* monoclinic Cs4NaSnWO3F9 [P21/m, no. 11]: DFT (r2SCAN) magnetization M 0.00 μB/atom
* tetragonal SrLa9Al2N8 [P4mm, no. 99]: DFT (r2SCAN) density ρ 6.10 g/cm3, signed distance to the hull of all other phases (positive above) 34 meV per atom, E_coh per atom 5.41 eV/atom, Fermi-level density of states 0.22 per eV per atom
* orthorhombic Li4CdZnIn4Se4S6 [Pmc21, no. 26]: hybrid DFT (HSE06) computed bandgap 2.08 eV
* rhombohedral W2Au2C [R-3m, no. 166]: DFT (r2SCAN) magnetization M 0.00 μB/atom